Crystal & Symmetry & Functional & E$_f$ [eV per atom] \\
\hline
lithium aluminum hydride (LiAlH$_2$) & C2/c, #15 & r²SCAN & -0.1 \\
TiReB4 & P63mc & PBE & -0.5 \\